Relaxed structures from a DFT study of interstitial O near the interface of orthorhombic Hf0.5Zr0.5O2(100) on amorphous SiO2

They can include metastable forms and reference structures, such as a clean host or a free molecule. Learned potentials proposed many of the starting structures, and made any amorphous part.

A periodic cell (Hf25O175Si37Zr25), relaxed in r2SCAN:
262
Lattice="11.3069 0 0 0.0483 11.343 0 0 0 25.8547" pbc="T T T"
O 9.719 7.99 0.011
O 6.819 1.068 0.131
O 2.91 6.008 0.134
O 11.171 10.276 0.103
O 4.982 7.654 0.221
O 7.299 8.855 0.248
O 0.386 6.79 0.301
O 2.442 10.913 0.345
O 9.36 1.947 0.406
O 4.912 4.126 0.387
Hf 1.135 4.984 0.948
Zr 2.442 1.838 0.951
Zr 9.148 4.152 0.988
Hf 3.581 9.307 1.033
Zr 11.312 8.591 1.224
Hf 5.945 2.789 1.344
Zr 4.667 5.844 1.291
Zr 6.859 10.705 1.27
Hf 8.246 7.41 1.397
Hf 10.491 0.611 1.486
O 4.284 1.6 1.755
O 8.814 10.755 1.768
O 10.955 3.74 1.864
O 6.618 6.203 1.853
O 1.895 8.464 1.869
O 7.703 3.34 2.445
O 2.059 3.413 2.436
O 5.333 10.105 2.393
O 0.961 1.1 2.482
O 3.203 5.598 2.642
O 8.911 5.628 2.599
O 4.187 7.927 2.647
O 9.912 7.938 2.571
O 6.509 1.04 2.733
O 11.055 10.235 2.724
O 0.714 6.178 2.933
O 5.299 4.05 2.986
O 7.493 8.691 2.961
O 3.027 10.751 3.027
O 9.816 1.641 3.148
Zr 4.617 0.529 3.613
Zr 0.287 2.872 3.636
Zr 2.447 7.352 3.618
Zr 7.073 5.135 3.658
Zr 9.277 9.711 3.74
Hf 7.964 1.835 4.028
Hf 3.447 4.097 4.012
Hf 10.325 6.319 4.027
Hf 5.663 8.613 3.956
Hf 1.281 10.899 4
O 3.51 2.006 4.45
O 10.353 4.263 4.528
O 5.83 6.55 4.462
O 1.266 8.81 4.504
O 8.104 11.123 4.532
O 5.081 10.359 5.028
O 0.525 1.3 5.051
O 7.308 3.578 5.069
O 2.771 5.833 5.119
O 9.588 8.106 5.066
O 1.697 3.577 5.232
O 8.48 5.849 5.226
O 6.194 1.318 5.332
O 3.957 8.105 5.26
O 10.727 10.4 5.29
O 4.701 4.272 5.711
O 0.202 6.542 5.726
O 6.981 8.832 5.669
O 2.494 11.101 5.727
O 9.176 2.037 5.774
Zr 2.323 1.824 6.296
Zr 9.12 4.104 6.311
Zr 4.587 6.368 6.284
Zr 0.091 8.651 6.284
Zr 6.866 10.913 6.294
Hf 10.381 0.654 6.622
Hf 8.136 7.448 6.597
Hf 3.67 9.699 6.619
Hf 5.873 2.9 6.667
Hf 1.381 5.155 6.663
O 6.442 6.252 7.107
O 1.945 8.58 7.135
O 4.156 1.755 7.184
O 10.967 3.995 7.169
O 8.693 10.854 7.178
O 0.843 1.15 7.613
O 7.636 3.457 7.731
O 3.16 5.68 7.701
O 9.904 7.978 7.651
O 5.418 10.256 7.664
O 8.792 5.713 7.849
O 11.05 10.24 7.841
O 2.01 3.414 7.938
O 4.294 8.003 7.87
O 6.543 1.182 7.986
O 0.765 6.288 8.349
O 7.523 8.585 8.331
O 9.777 1.774 8.433
O 5.246 3.978 8.422
O 3.078 10.836 8.385
Zr 6.949 5.249 8.921
Zr 2.518 7.461 8.892
Zr 9.227 9.767 8.898
Zr 4.758 0.668 8.974
Zr 0.189 2.915 8.961
Hf 10.221 6.452 9.187
Hf 1.231 10.853 9.156
Hf 5.713 8.734 9.298
Hf 7.944 1.957 9.36
Hf 3.432 4.075 9.354
O 5.7 6.638 9.69
O 1.215 8.794 9.657
O 10.308 4.386 9.82
O 3.534 2.001 9.988
O 8.291 11.305 9.98
O 0.633 1.239 10.121
O 9.611 8.187 10.243
O 2.732 5.857 10.271
O 5.168 10.492 10.263
O 7.302 3.733 10.42
O 8.413 6.013 10.407
O 10.72 10.413 10.376
O 6.194 1.485 10.645
O 1.601 3.581 10.626
O 3.898 8.239 10.561
O 7.031 8.981 10.95
O 11.315 6.58 11.024
O 4.665 4.331 11.053
O 2.265 10.864 11.135
O 9.171 2.24 11.154
Zr 2.181 1.591 11.518
Zr 9.045 4.316 11.503
Zr 4.462 6.438 11.466
Zr 0.143 8.701 11.458
Hf 10.006 0.448 11.681
Zr 6.751 10.992 11.699
Hf 8.248 7.593 11.846
Hf 1.236 5.303 11.868
Hf 5.911 3.077 12.115
O 6.395 6.413 12.169
O 1.835 8.26 12.31
Hf 3.355 9.54 12.329
O 10.864 4.034 12.522
O 0.28 1.52 12.624
O 8.476 11.15 12.61
O 3.004 5.859 12.852
O 9.902 8.22 12.892
O 3.48 1.036 12.96
O 8.789 5.846 13.006
O 10.984 10.37 12.961
O 5.168 10.42 13.101
O 6.086 1.306 13.164
O 7.458 3.842 13.229
O 4.626 7.78 13.209
O 1.883 3.348 13.255
Si 0.274 2.913 13.422
O 7.3 8.333 13.537
O 4.541 3.487 13.573
Si 6.121 7.278 13.587
Si 4.788 0.536 13.791
O 0.793 5.908 13.79
Si 10.339 9.318 14.03
Si 7.825 5.178 14.153
O 2.697 9.913 14.193
Si 2.269 6.188 14.343
Si 3.16 3.586 14.359
O 6.515 6.064 14.635
O 0.302 8.762 14.845
O 11.001 2.711 14.867
O 9.19 9.612 15.129
O 2.893 4.946 15.184
O 2.529 7.501 15.225
Si 1.868 8.99 15.213
O 4.705 0.678 15.415
O 2.827 2.403 15.408
O 8.716 4.949 15.477
O 0.311 0.305 15.959
Si 11.036 1.788 16.196
Si 4.021 1.853 16.333
O 9.483 7.336 16.452
O 9.496 1.597 16.647
O 5.043 3.109 16.566
Si 9.192 8.931 16.614
Si 9.392 5.746 16.729
O 1.761 9.616 16.73
O 10.803 5.037 17.101
Si 0.487 10.528 17.154
O 0.55 2.655 17.285
O 7.762 9.136 17.397
O 10.42 9.668 17.394
O 7.464 2.977 17.468
O 3.43 1.464 17.79
Si 5.98 3.444 17.845
Si 8.732 2.14 17.96
Si 11.115 3.815 18.136
O 8.554 5.487 18.064
O 6.02 5.012 18.282
O 0.627 0.078 18.502
O 8.206 0.898 18.831
O 9.779 3.099 18.756
Si 7.059 8.854 18.854
Si 7.302 5.733 19.017
O 5.442 2.499 19.051
O 5.443 8.976 19.123
O 7.298 7.317 19.235
Si 4.01 1.772 19.282
O 0.744 4.298 19.335
O 1.304 6.869 19.676
O 4.117 0.311 19.949
O 7.731 9.882 19.903
O 0.745 9.395 19.96
Si 0.294 10.925 19.994
Si 8.493 11.285 20.102
O 10.042 10.99 20.296
O 3.214 2.662 20.395
Si 1.23 5.407 20.373
O 7.516 5.051 20.458
O 3.155 8.598 20.487
Si 1.594 8.197 20.558
Si 4.757 8.718 20.588
O 2.715 5.115 20.918
O 0.942 0.469 21.135
O 5.146 4.263 21.212
O 7.935 0.703 21.415
Si 3.609 3.881 21.429
O 5.332 7.413 21.354
Si 4.404 0.044 21.516
O 5.138 9.948 21.593
Si 6.641 4.555 21.719
O 0.244 5.486 21.664
O 5.339 1.36 21.876
O 1.008 7.956 22.055
O 7.372 3.222 22.248
O 3.13 0.113 22.457
Si 1.602 0.596 22.591
Si 7.427 1.656 22.576
Si 0.466 6.617 22.814
O 6.527 5.695 22.873
Si 5.536 6.98 22.906
O 3.384 3.669 23.026
O 5.982 1.117 23.191
O 1.429 2.1 23.152
O 4.132 6.676 23.63
O 10.419 6.749 23.678
O 1.042 10.918 23.699
O 1.653 6.24 23.826
O 6.234 8.189 23.753
O 8.414 1.483 23.854
Si 2.532 2.837 24.129
Si 2.869 6.949 24.642
O 3.329 1.722 24.963
O 2.712 8.479 25.137
Si 5.919 8.68 25.245
Si 8.037 1.936 25.337
Si 10.224 6.447 25.275
Si 1.098 11.102 25.287
O 1.893 3.582 25.481
O 10.718 4.803 25.539
O 5.241 10.106 25.618
O 7.486 3.424 25.658
O 0.59 1.236 25.814
O 8.671 5.909 25.825

A periodic cell (Hf25O175Si37Zr25), relaxed in r2SCAN:
262
Lattice="11.3069 0 0 0.0483 11.343 0 0 0 25.8547" pbc="T T T"
O 9.659 7.96 0.033
O 11.194 10.258 0.02
O 2.84 5.996 0.162
O 4.886 7.609 0.189
O 9.284 1.832 0.328
O 0.308 6.747 0.34
O 7.21 8.72 0.282
O 4.852 4.118 0.43
O 2.447 10.922 0.383
Zr 2.433 1.839 0.944
Hf 1.075 4.945 0.935
Zr 9.098 4.065 0.953
Hf 3.549 9.298 1.069
Zr 11.294 8.593 1.184
Zr 4.625 5.86 1.294
Zr 6.917 10.589 1.313
Hf 5.899 2.83 1.433
Hf 8.233 7.353 1.427
Hf 10.495 0.59 1.452
O 4.271 1.595 1.774
O 10.908 3.65 1.824
O 8.86 10.688 1.806
O 6.582 6.169 1.881
O 1.852 8.418 1.897
O 2.029 3.409 2.433
O 5.312 10.069 2.411
O 0.959 1.083 2.468
O 7.71 3.33 2.491
O 8.904 5.597 2.597
O 9.925 7.915 2.58
O 6.55 1.006 2.651
O 3.236 5.569 2.693
O 4.166 7.898 2.652
O 11.085 10.214 2.692
O 0.716 6.087 2.947
O 7.481 8.713 2.938
O 5.307 3.987 3.044
O 3.026 10.714 3.03
O 9.805 1.593 3.125
Zr 4.633 0.495 3.593
Zr 0.272 2.842 3.624
Zr 2.425 7.314 3.625
Zr 7.082 5.111 3.685
Zr 9.307 9.691 3.74
Hf 7.968 1.805 4.029
Hf 3.426 4.061 4.039
Hf 10.324 6.287 4.023
Hf 5.646 8.588 3.964
Hf 1.28 10.876 3.992
O 3.495 1.956 4.445
O 10.336 4.222 4.521
O 5.833 6.529 4.478
O 1.256 8.782 4.512
O 8.095 11.091 4.522
O 0.518 1.275 5.042
O 5.069 10.335 5.035
O 7.306 3.55 5.094
O 2.759 5.804 5.145
O 9.582 8.078 5.071
O 1.69 3.543 5.24
O 8.484 5.82 5.23
O 6.184 1.291 5.296
O 3.95 8.077 5.261
O 10.727 10.376 5.278
O 4.69 4.239 5.723
O 0.196 6.507 5.729
O 6.972 8.804 5.668
O 2.474 11.064 5.735
O 9.174 2.002 5.767
Zr 2.323 1.786 6.295
Zr 9.121 4.075 6.317
Zr 4.584 6.341 6.291
Zr 0.091 8.621 6.284
Zr 6.864 10.885 6.284
Hf 10.381 0.626 6.622
Hf 8.134 7.423 6.599
Hf 3.665 9.672 6.622
Hf 5.875 2.87 6.669
Hf 1.381 5.126 6.675
O 6.443 6.217 7.109
O 1.944 8.543 7.137
O 4.156 1.719 7.18
O 10.967 3.961 7.172
O 8.692 10.819 7.168
O 0.841 1.122 7.615
O 7.64 3.427 7.74
O 3.164 5.648 7.716
O 9.904 7.949 7.654
O 5.421 10.228 7.667
O 8.795 5.685 7.85
O 11.052 10.212 7.834
O 2.01 3.384 7.949
O 4.296 7.974 7.866
O 6.546 1.155 7.97
O 7.523 8.552 8.33
O 9.778 1.744 8.431
O 5.25 3.938 8.428
O 0.766 6.258 8.354
O 3.079 10.808 8.386
Zr 6.953 5.221 8.925
Zr 2.521 7.433 8.895
Zr 9.227 9.739 8.895
Zr 4.762 0.64 8.973
Zr 0.191 2.884 8.967
Hf 10.222 6.427 9.191
Hf 1.231 10.828 9.156
Hf 5.713 8.707 9.298
Hf 7.943 1.931 9.362
Hf 3.436 4.043 9.362
O 5.699 6.607 9.687
O 1.216 8.769 9.653
O 10.316 4.359 9.825
O 3.536 1.966 9.994
O 8.284 11.277 9.965
O 0.634 1.213 10.131
O 9.618 8.161 10.244
O 2.734 5.828 10.276
O 5.164 10.465 10.27
O 7.308 3.709 10.43
O 8.419 5.987 10.407
O 10.721 10.386 10.368
O 3.902 8.211 10.549
O 6.197 1.462 10.639
O 1.611 3.548 10.642
O 7.035 8.956 10.944
O 11.319 6.552 11.031
O 4.67 4.302 11.064
O 2.266 10.839 11.133
O 9.177 2.213 11.15
Zr 2.191 1.557 11.533
Zr 9.054 4.291 11.506
Zr 4.463 6.413 11.465
Zr 0.156 8.676 11.459
Hf 10.024 0.425 11.676
Zr 6.762 10.968 11.694
Hf 8.256 7.575 11.845
Hf 1.244 5.275 11.87
Hf 5.916 3.053 12.128
O 6.399 6.403 12.161
O 1.854 8.231 12.294
Hf 3.375 9.52 12.321
O 10.877 4.002 12.527
O 0.282 1.491 12.635
O 8.494 11.117 12.595
O 3.021 5.814 12.859
O 9.903 8.21 12.895
O 11.014 10.347 12.949
O 3.491 0.983 12.976
O 8.791 5.828 12.999
O 5.193 10.391 13.11
O 6.106 1.275 13.155
O 7.458 3.829 13.247
O 4.627 7.768 13.192
O 1.905 3.282 13.286
Si 0.289 2.885 13.432
O 7.308 8.317 13.538
O 4.538 3.418 13.593
Si 6.121 7.27 13.577
Si 4.814 0.507 13.8
O 0.806 5.861 13.793
Si 10.357 9.31 14.025
Si 7.82 5.181 14.153
O 2.717 9.871 14.18
Si 2.285 6.125 14.347
Si 3.169 3.506 14.408
O 6.495 6.05 14.622
O 0.317 8.727 14.826
O 11.043 2.705 14.889
O 9.227 9.668 15.123
O 2.891 4.883 15.2
O 2.549 7.448 15.21
Si 1.888 8.934 15.187
O 4.772 0.669 15.426
O 2.853 2.334 15.49
O 8.709 5.015 15.485
O 0.381 0.312 15.995
Si 11.064 1.778 16.214
Si 4.105 1.827 16.381
O 9.495 7.41 16.432
O 5.034 3.17 16.506
O 9.507 1.573 16.6
Si 9.212 9.006 16.619
Si 9.415 5.82 16.713
O 1.803 9.555 16.701
O 10.809 5.056 17.037
Si 0.574 10.504 17.156
O 0.527 2.655 17.334
O 7.479 3.106 17.252
O 7.779 9.249 17.392
O 10.465 9.711 17.396
Si 6.028 3.637 17.694
Si 8.665 2.2 17.827
O 3.72 1.4 17.903
O 6.089 5.224 18.038
Si 11.051 3.848 18.108
O 8.636 5.624 18.099
O 0.918 11.314 18.517
O 8.019 0.992 18.668
O 9.688 3.14 18.671
Si 7.301 5.886 18.928
Si 7.049 9.004 18.855
O 5.562 2.853 19.027
O 7.258 7.457 19.198
O 5.436 9.158 19.171
O 0.6 4.369 19.344
Si 4.294 1.908 19.357
O 1.25 6.938 19.706
O 7.798 10.001 19.884
Si 8.438 0.115 19.957
Si 0.31 10.977 19.978
O 10.07 11.338 20.018
O 0.488 9.394 20.131
O 4.83 0.648 20.193
O 3.289 2.703 20.369
O 7.4 5.176 20.361
Si 1.069 5.476 20.386
O 3.046 8.794 20.405
Si 1.52 8.27 20.598
Si 4.659 8.859 20.592
O 2.491 5.095 21.003
O 0.989 0.458 21.145
O 4.962 4.551 21.097
O 7.989 0.909 21.261
O 5.155 7.497 21.321
Si 3.519 3.952 21.416
Si 6.477 4.708 21.592
O 0.063 5.592 21.653
O 5.046 9.979 21.698
Si 4.74 0.216 21.759
O 7.042 3.292 22.04
O 1.075 7.953 22.131
O 3.289 0.496 22.353
Si 7.245 1.751 22.384
Si 1.712 0.683 22.556
O 5.819 1.025 22.651
O 6.432 5.794 22.798
Si 0.41 6.642 22.845
Si 5.405 7.051 22.865
O 3.426 3.663 23.019
O 1.406 2.161 23.146
O 4.021 6.712 23.617
O 8.217 1.795 23.668
O 10.366 6.791 23.711
O 6.128 8.228 23.734
O 1.267 10.941 23.668
O 1.564 6.187 23.871
Si 2.536 2.858 24.121
Si 2.778 6.943 24.668
O 3.32 1.729 24.957
Si 7.96 1.782 25.237
O 2.588 8.467 25.18
Si 10.163 6.415 25.288
Si 5.847 8.646 25.251
Si 1.149 11.096 25.257
O 7.621 11.32 25.267
O 1.882 3.579 25.476
O 10.666 4.764 25.519
O 6.511 0.959 25.739
O 5.167 10.05 25.668
O 0.597 1.22 25.788
O 7.393 3.252 25.762
O 8.618 5.852 25.831

A periodic cell (Hf25O175Si37Zr25), relaxed in r2SCAN:
262
Lattice="11.3069 0 0 0.0483 11.343 0 0 0 25.8547" pbc="T T T"
O 9.713 8.005 0.023
O 11.185 10.281 0.113
O 6.83 1.084 0.204
O 2.899 6.017 0.154
O 4.969 7.67 0.222
O 7.292 8.856 0.239
O 0.371 6.796 0.315
O 2.454 10.932 0.349
O 9.385 1.982 0.42
O 4.936 4.146 0.382
Zr 2.445 1.851 0.946
Hf 1.122 4.987 0.943
Zr 9.143 4.158 0.973
Hf 3.581 9.321 1.048
Zr 11.313 8.598 1.234
Hf 5.944 2.793 1.344
Zr 4.667 5.857 1.294
Zr 6.866 10.69 1.289
Hf 8.243 7.422 1.404
Hf 10.503 0.618 1.487
O 4.283 1.616 1.758
O 8.826 10.769 1.772
O 10.947 3.763 1.868
O 6.612 6.226 1.862
O 1.895 8.477 1.881
O 7.702 3.347 2.426
O 2.058 3.428 2.429
O 5.326 10.114 2.4
O 0.967 1.112 2.482
O 8.907 5.639 2.6
O 9.909 7.95 2.58
O 3.217 5.611 2.656
O 4.188 7.938 2.655
O 11.062 10.245 2.732
O 6.504 1.043 2.758
O 0.719 6.191 2.94
O 7.489 8.731 2.948
O 5.303 4.058 2.989
O 3.029 10.759 3.028
O 9.822 1.652 3.149
Zr 4.619 0.54 3.621
Zr 0.289 2.885 3.634
Zr 2.448 7.36 3.624
Zr 7.074 5.144 3.658
Zr 9.286 9.725 3.747
Hf 7.97 1.843 4.027
Hf 3.453 4.108 4.016
Hf 10.326 6.328 4.029
Hf 5.664 8.624 3.962
Hf 1.287 10.91 4.005
O 3.514 2.019 4.452
O 10.356 4.273 4.529
O 5.84 6.563 4.468
O 1.274 8.823 4.513
O 8.116 11.136 4.54
O 5.087 10.37 5.033
O 0.532 1.312 5.051
O 7.316 3.585 5.064
O 2.777 5.845 5.127
O 9.592 8.117 5.07
O 1.7 3.59 5.229
O 8.485 5.859 5.23
O 6.202 1.327 5.343
O 3.965 8.115 5.267
O 10.734 10.41 5.296
O 4.71 4.283 5.712
O 0.206 6.553 5.728
O 6.99 8.843 5.668
O 2.504 11.114 5.728
O 9.182 2.047 5.776
Zr 2.329 1.838 6.297
Zr 9.128 4.114 6.311
Zr 4.595 6.378 6.289
Zr 0.097 8.661 6.289
Zr 6.876 10.923 6.298
Hf 10.387 0.666 6.625
Hf 8.143 7.459 6.6
Hf 3.677 9.711 6.623
Hf 5.881 2.91 6.669
Hf 1.388 5.168 6.664
O 6.45 6.264 7.111
O 1.951 8.593 7.14
O 4.165 1.765 7.185
O 10.975 4.006 7.169
O 8.701 10.864 7.183
O 0.851 1.16 7.612
O 7.645 3.467 7.731
O 3.168 5.691 7.706
O 9.911 7.987 7.655
O 5.427 10.267 7.666
O 11.057 10.25 7.847
O 2.022 3.424 7.93
O 8.799 5.724 7.852
O 4.302 8.014 7.874
O 6.555 1.191 7.99
O 7.531 8.598 8.332
O 9.786 1.783 8.437
O 5.257 3.99 8.422
O 0.774 6.298 8.351
O 3.087 10.846 8.388
Zr 6.96 5.257 8.922
Zr 2.526 7.475 8.895
Zr 9.236 9.778 8.903
Zr 4.771 0.677 8.973
Zr 0.2 2.926 8.96
Hf 10.229 6.462 9.19
Hf 1.239 10.861 9.157
Hf 3.441 4.089 9.349
Hf 5.722 8.744 9.301
Hf 7.956 1.966 9.364
O 5.714 6.649 9.693
O 1.223 8.804 9.662
O 10.312 4.394 9.817
O 3.548 2.013 9.982
O 8.301 11.315 9.986
O 0.65 1.249 10.118
O 9.619 8.197 10.246
O 2.746 5.871 10.271
O 5.181 10.502 10.263
O 7.315 3.741 10.421
O 8.424 6.02 10.415
O 10.73 10.426 10.386
O 6.203 1.494 10.645
O 1.609 3.597 10.603
O 3.908 8.251 10.565
O 11.326 6.593 11.021
O 7.041 8.988 10.954
O 4.672 4.339 11.053
O 2.277 10.871 11.139
O 9.181 2.248 11.162
Zr 2.203 1.598 11.506
Zr 9.059 4.324 11.509
Zr 4.478 6.45 11.465
Zr 0.149 8.712 11.463
Hf 10.014 0.456 11.694
Zr 6.76 11 11.701
Hf 1.26 5.322 11.856
Hf 8.256 7.598 11.85
Hf 5.926 3.085 12.111
O 6.407 6.418 12.175
O 1.842 8.27 12.314
Hf 3.363 9.548 12.341
O 10.891 4.046 12.503
O 0.3 1.529 12.621
O 8.483 11.158 12.616
O 3.022 5.879 12.851
O 9.912 8.22 12.893
O 3.498 1.049 12.954
O 8.801 5.849 13.022
O 10.98 10.377 12.98
O 5.177 10.43 13.107
O 6.102 1.313 13.163
O 1.937 3.367 13.198
O 7.47 3.846 13.227
O 4.639 7.792 13.211
Si 0.331 2.936 13.39
O 7.31 8.339 13.54
O 4.576 3.501 13.583
Si 6.131 7.285 13.591
Si 4.802 0.549 13.791
O 0.808 5.914 13.779
Si 10.339 9.311 14.04
Si 7.829 5.178 14.162
O 2.7 9.921 14.203
Si 3.183 3.598 14.343
Si 2.28 6.198 14.339
O 6.521 6.07 14.639
O 0.306 8.759 14.849
O 11.175 2.78 14.873
O 9.184 9.568 15.143
O 2.903 4.951 15.174
O 2.536 7.508 15.229
Si 1.87 8.995 15.222
O 4.713 0.698 15.414
O 2.827 2.41 15.383
O 8.694 4.928 15.5
O 0.291 0.297 15.969
Si 11.086 1.814 16.158
Si 4.006 1.863 16.328
O 9.498 1.74 16.436
O 9.509 7.288 16.475
O 5.006 3.129 16.591
Si 9.191 8.879 16.625
O 1.751 9.618 16.74
Si 9.383 5.703 16.758
O 10.779 4.965 17.12
Si 0.466 10.518 17.164
O 0.562 2.607 17.328
O 7.753 9.037 17.406
O 10.408 9.64 17.399
O 7.423 2.924 17.452
O 3.405 1.46 17.775
Si 8.726 2.077 17.805
Si 5.962 3.419 17.865
O 8.554 5.454 18.107
Si 11.071 3.743 18.162
O 6.03 4.976 18.332
O 0.587 0.056 18.521
O 8.32 0.666 18.461
O 9.73 2.983 18.716
Si 7.039 8.791 18.864
O 5.428 2.456 19.062
Si 7.311 5.687 19.078
O 5.419 8.898 19.103
Si 3.982 1.742 19.274
O 7.307 7.273 19.316
O 0.636 4.244 19.398
O 1.191 6.84 19.676
O 4.078 0.275 19.921
O 7.676 9.886 19.872
Si 8.463 11.291 19.898
O 0.664 9.378 19.995
Si 0.23 10.914 20.012
O 9.973 11.007 20.309
O 3.193 2.642 20.385
Si 1.149 5.383 20.389
O 3.098 8.544 20.408
O 7.511 4.978 20.517
Si 1.534 8.17 20.541
Si 4.695 8.677 20.557
O 7.814 1.014 20.937
O 2.653 5.103 20.887
O 0.879 0.461 21.149
O 5.092 4.283 21.185
Si 3.558 3.882 21.403
O 5.266 7.386 21.354
Si 4.394 0.044 21.494
O 5.055 9.909 21.56
O 0.205 5.467 21.707
Si 6.571 4.541 21.76
O 5.389 1.223 21.958
Si 6.936 1.584 22.131
O 1.013 7.931 22.061
O 3.11 0.17 22.417
O 7.158 3.157 22.369
Si 1.576 0.603 22.584
Si 0.448 6.612 22.835
O 6.475 5.696 22.892
Si 5.49 6.989 22.911
O 3.35 3.671 23.003
O 1.395 2.103 23.16
O 7.266 0.723 23.501
O 4.095 6.686 23.646
O 10.4 6.777 23.689
O 6.198 8.202 23.743
O 1.059 10.912 23.703
O 1.624 6.237 23.859
O 8.582 1.212 23.973
Si 2.51 2.842 24.119
Si 2.841 6.96 24.664
O 3.334 1.743 24.952
O 2.685 8.491 25.156
Si 5.908 8.694 25.241
Si 10.21 6.463 25.282
Si 1.109 11.104 25.289
Si 8.051 1.903 25.364
O 1.882 3.589 25.475
O 10.708 4.815 25.53
O 7.504 3.404 25.598
O 5.239 10.121 25.626
O 0.596 1.24 25.81
O 8.658 5.924 25.827
